First-principles data

crystal & symmetry & case & method & remark & result \\
\hline
Ca$_{2}$BiTaO$_{6}$ & R-3 & - & DD-r2SCANH & - & calculated largest energy gap near the Fermi level 4.113 eV; calculated electronic gap between occupied and empty levels 4.113 eV \\
CoCu$_{3}$Sn$_{6}$ (001) surface & P2$_{1}$/c & 4.6 Å thick & DFT (LDA) & - & calculated band gap E$_{g}$ 0.00 eV \\
InGa5P6 & P-4m2 & neutral In-on-P antisite (site 1 of 3), 24-atom cell, from the pure elements & DFT-HSE06 & doubtful: it includes the strain energy of another functional's geometry & formation enthalpy 3.43 eV \\
α-OsP$_{4}$ (010) surface & P2$_{1}$/c & 9.3 Å thick & DFT-r2SCAN & - & electron affinity 5.10 eV \\